reaction of adsorbed MoO2(NH)Cl2 with adsorbed H to produce adsorbed MoO2(NH)Cl and HCl on the Mo/N-terminated (001) surface of β-Mo2N by RPBE//rev-vdW-DF2 (remark: only an estimate, as no saddle converged) → activation barrier from the separately adsorbed reactants 1.91 eV
one Ni atom on free-standing pristine monolayer 1T-PtS2 by HSE06+rVV10 on r2SCAN+rVV10 geometries (remark: the same calculation in r2SCAN+rVV10 missed its lab check) → binding energy (at its deepest site, against the free atom, positive if bound) 1.80 eV
reaction AlH2(Me-amd)* → AlH2* + Me-amd* on Al-terminated RuAl(100), Me-amd: N,N'-dimethylacetamidinate by rev-vdW-DF2 (remark: this method missed its lab check; the saddle is mainly another motion than the bond's breaking) → activation barrier from the adsorbed reactant 0.54 eV, energy of the transition state relative to the gas-phase reactant -1.94 eV
amorphous Si3N4 with 4.3 NH2 and 4.3 NH per nm², reaction [C11H19O2]* + HfCp(NMe2)3 → NMe2* + [C11H19O2]Hf(C5H5)(NMe2)2 (HfCp(NMe2)3 = (cyclopentadienyl)tris(dimethylamido)hafnium) at a full inhibitor layer of 2,2,6,6-tetramethyl-3,5-heptanedione (enol) (bound by Hthd + NH2* → C11H19O2* + NH3; 1.7 per nm²), 1.16 nm² cell, gas at 10 Pa by transition-state theory on optB88-vdW//r2SCAN+rVV10 (remark: not checked against measurements; from a constrained structure, not a true saddle; its edge-sharing tetrahedra may be unusually reactive; one patch of a glass that a learned potential made; the slab has a lower form; with estimated vibrations) → log10 of the rate constant of the reaction from the adsorbed state in s⁻¹ (250 °C) -62.9
the asymmetric 64° grain boundary (8 -9 1 12)/(3 2 -5 -18) in hcp Ru by RPBE (remark: not checked against measurements) → grain boundary energy 1.92 J/m²
Zr substituting for one Sc atom at a depth of 4.9 Å in Al/Sc-terminated Al3Sc(111) by rev-vdW-DF2 (remark: this method missed its lab check on pure metals) → substitution energy (Zr taken from solid Zr, Sc returned to solid Sc) -0.17 eV
P + Ti system (two neutral atoms in free space), lowest electronic state found, head-on collision, by centre-of-mass energy by scalar-relativistic MP2 (remark: not checked against measurements; less sure, as one determinant describes the pair poorly) → distance of closest approach (at 1 eV) 1.660 Å, distance of closest approach (at 3 eV) 1.574 Å
Si atom adsorbed on Si–V-terminated C40-VSi2(11-20), ideal cut, lowest-energy termination by RPBE (remark: not checked against measurements; uses lower magnetic states in which it wasn't relaxed; this ideal face wouldn't be stable in equilibrium) → effective formation energy (against the bulk, stoichiometric crystal at 300 °C) -0.22 eV
gas-phase reaction AsH2(NHMe) → AsH2 + NHMe by a collision-limit estimate on r2SCAN-D4//PBE0-D3(BJ) (remark: not checked against measurements) → log10 of an upper bound on the high-pressure rate constant in s⁻¹ (200 °C) -6.4, log10 of an upper bound on the high-pressure rate constant in s⁻¹ (300 °C) -2.1, log10 of an upper bound on the high-pressure rate constant in s⁻¹ (400 °C) 1.0
reaction C2N2(g) → 2 CN(g), parent molecule: cyanogen by CCSD(T)//ωB97X-D3(BJ) (remark: not checked against measurements) → bond dissociation energy at 0 K 5.84 eV
decomposition of adsorbed Al(CH3)3Cl to adsorbed Al(CH3)2Cl and adsorbed CH3 on the Mo(111) surface by r2SCAN+rVV10//rev-vdW-DF2 (remark: the same calculation in rev-vdW-DF2 missed its lab check) → activation barrier from the adsorbed reactant 0.07 eV
H adlayer on IrSi(011) with Si termination, indexed with b < a < c, 1.57 nm² cell by r2SCAN+rVV10//rev-vdW-DF2 (remark: not checked against measurements; at best metastable in rev-vdW-DF2) → mean formation energy per adsorbate (20.3 per nm², against H2(g)) -0.30 eV, mean formation energy per adsorbate (22.9 per nm², against H2(g)) -0.19 eV, mean formation energy per adsorbate (23.5 per nm², against H2(g)) -0.14 eV
Ag_Si substitutional defect at the (011) twin boundary in C54-type TiSi2, one solute atom per 1.13 nm², with a the shortest axis and c the longest by RPBE (remark: not checked against measurements) → segregation energy from a substitutional site in bulk TiSi2 (negative if bound) (most stable site) -0.33 eV
rhombohedral InGaZnO4 (R3m) with Ge substituting for 25% of the Zn (3.1×10²¹ dopants per cm³), crystal with Ga and Zn in separate layers, periodic array of neutral dopants, at the undoped r2SCAN lattice, no spin-orbit coupling by TASK on r2SCAN geometries (remark: not checked against measurements) → theoretical band gap of the undoped host 2.669 eV
amorphous Ta2O5 with 4.7 OH per nm², bis(ethylcyclopentadienyl)ruthenium adsorbed on a full inhibitor layer of aniline (bound by aniline + OH* → C6H6N* + H2O; 3.9 per nm²), less one molecule per cell,, 1.27 nm² cell by r2SCAN+rVV10 (remark: not checked against measurements; crowded by its periodic images; one patch of a glass that a learned potential made; the slab has a lower form) → molecular adsorption energy (negative if bound) -0.75 eV
polar orthorhombic (Pca21) ZrO2 with Ga on 12.5% of the cation sites and F on 6.25% of the anion sites, stress-free, one quasi-random Zr28Ga4O60F4 cell, single domain, axis 1 the long one and 3 along the polarization as counted from fluorite by r2SCAN+rVV10 (remark: not checked against measurements; uncertain, as one strain is very soft; functionals disagree widely) → piezoelectric constant d33 -1.3 pm/V
stack of SiO2 on Si(001) under 1.5% biaxial tension, interface 1 by TASK (remark: one small model of the interface; the same calculation in HSE06 missed its lab check) → valence band offset (VBM of Si less that of amorphous SiO2) 3.34 eV, conduction band offset (CBM of amorphous SiO2 less that of Si) 4.43 eV
CH3C(CH2)OH on the (211) surface of iridium by rev-vdW-DF2 → shortest bond from adsorbate C to surface Ir 2.14 Å, shortest bond from adsorbate O to surface Ir 2.26 Å, longest C-C bond length within the adsorbate 1.50 Å, C-O bond length within the adsorbate 1.45 Å
amorphous In-Ga oxide (In:Ga = 3:1), O atom (bonded to 2 In and 2 Ga at 1.88 to 2.31 Å), defect-free, quenched sample 1 by r²SCAN (remark: such values missed their lab check; a learned potential made the glass) → quadrupole coupling C_Q of ¹⁷O 2.60 MHz, field-gradient asymmetry η 0.32
Ta(110) with 3.3 Cl per nm² on its terrace, etch step *TaCl + *Cl → TaCl2(g) (the Ta is an adatom, and takes Cl from the terrace), 1.23 nm² cell by transition-state theory on rev-vdW-DF2//r2SCAN+rVV10 (remark: not checked against measurements; the products lie above the transition state) → log10 of the rate constant of crossing the barrier in s⁻¹ (25 °C) 7.3, log10 of the rate constant of crossing the barrier in s⁻¹ (250 °C) 9.8, log10 of the rate constant of crossing the barrier in s⁻¹ (600 °C) 11.1
monoclinic HfO2 (P21/c), interstitial H, charge -1, C1 symmetry, local vibrational mode: the 2nd highest of 3 by HSE06 at r2SCAN's lattice → harmonic wavenumber 1405 cm-1
dissociative electron ionisation of an isolated TiFCl2 molecule into TiFCl⁺, atomic chlorine and 2 outgoing electrons by CCSD(T)//ωB97X-D3(BJ) (remark: not checked against measurements) → thermochemical threshold energy at 0 K 12.75 eV
alpha-quartz SiO2 (P3_221), interstitial palladium (Pd_i) diffusion, path: the lowest for long-range travel along one line, charge 0 by r²SCAN (remark: a rival form or path lies close; not checked against measurements) → lowest principal value of the saddle's elastic dipole less the ground state's orientation average (positive if it expands the crystal) -3.9 eV, middle principal value of the saddle's elastic dipole less the ground state's orientation average (positive if it expands the crystal) 1.0 eV, highest principal value of the saddle's elastic dipole less the ground state's orientation average (positive if it expands the crystal) 4.2 eV
third transition state in the aqueous cleavage of the Si-O bond of Si-OH at a corner of the cage Si4O6, whose other corners bear H (a cluster model of SiO2) by F⁻, 3 further explicit waters, etchant at 1 mol/L, associative path; at this point: 3 H transfers by ωB97M-V/SMD//B3LYP-D4 → Si-O Wiberg bond order (bond to the leaving group) 0.51, intrinsic atomic orbital charge on the central Si 1.83 e, intrinsic atomic orbital charge on the leaving O -0.85 e
the gas-phase dissociative ionization e⁻ + MoO2ClI → MoOClI + O⁺ + 2 e⁻ by CCSD(T)//ωB97X-D3(BJ) (remark: not checked against measurements; a large triples correction) → thermochemical threshold energy at 0 K 19.65 eV
N_O in amorphous Ga-Zn oxide (Ga:Zn = 1:5), charge +1, as N bonded to an O, with O bonded to Zn at 1.95 Å, Zn at 1.97 Å, Zn at 2.05 Å, and N bonded to Zn at 1.89 Å, Zn at 1.95 Å, Zn at 2.03 Å by r²SCAN (remark: a learned potential made the glass) → O-N bond length 1.544 Å, highest harmonic wavenumber of the defect's atoms, with the host held 774 cm-1, Bader charge of that O -0.92 e, Bader charge of that N -0.86 e
a-Si2N2O with NH2, OH and NH surface densities of 1.7, 3.4 and 3.4 nm⁻², inhibitor layer of butanethiol (bound by BuSH + NH2* → C4H9S* + NH3), 1.18 nm² cell by optB88-vdW//r2SCAN+rVV10 (remark: r2SCAN+rVV10 missed its lab check on layers' densities and losses; one patch of a glass that a learned potential made; the slab has a lower form; this layer may not form) → reaction energy per added molecule (from 0 to 0.8 per nm²) -0.48 eV
c-Si, gold–hydrogen defect pair (Au_Si–H_i), net spin 1 μB at charge +1 and 2 μB at charge 0 by HISS + one-dimensional multiphonon theory with HSE06 coupling (remark: the spin is unsure; from an extrapolated curve; such values missed their lab check badly, and real capture can be far faster) → direct multiphonon capture cross-section at 300 K (hole capture at charge 0) 3.2e-15 cm²
C5H5N adsorbed on clean Ti(0001), coverage 0.84 per nm², intact by rev-vdW-DF2 (remark: the program warned about an electronic state) → shortest bond from adsorbate N to surface Ti 2.09 Å
low-density a-InGaZnO4 (ρ = 5.53 g/cm³), O atom (bonded to 1 In, 1 Ga and 1 Zn; 3.94 Å from the defect) at interstitial H (charge -1; as H on metal; nearest metals Ga at 1.6 Å, In at 2.5 Å, In at 2.5 Å, Zn at 2.6 Å and Ga at 2.6 Å) by r²SCAN (remark: not checked against measurements; a learned potential made the glass; usually not the lowest form at this charge; without the cell's charged background, about 0.2 eV higher per unit of positive charge; with the core hole its sign may differ) → initial-state O 1s binding-energy shift (relative to its element's mean in the defect-free film) -0.14 eV, initial-state O 1s binding-energy shift (relative to the same atom without the defect) 0.04 eV
PtSi (Pnma), randomly placed Pt vacancies, 3.0 per 100 lattice sites, or 6% of the Pt sites by r2SCAN on PBEsol geometries (remark: the perfect host distorts too) → density of states at the Fermi level 0.21 states/(eV atom)
the reaction H2* → 2 H* on Si-terminated tetragonal MoSi2(112) precovered with 9.7 H per nm², 1.24 nm² cell by r2SCAN+rVV10//rev-vdW-DF2 (remark: the same calculation in rev-vdW-DF2 missed its lab check on clean surfaces' barriers; the surface itself rearranges; the barrier may be too high, as the path starts above the reactants' lowest state; the layer rearranges into a higher form than its reference, and a lower one may exist; DFT didn't follow the whole path) → reverse activation barrier from the separately adsorbed products 1.41 eV